Calculated properties

With DFT-PBE, we obtain for terbium iron germanide (Tb2FeGe3) (Pnma) an E_f of -0.63 eV per atom.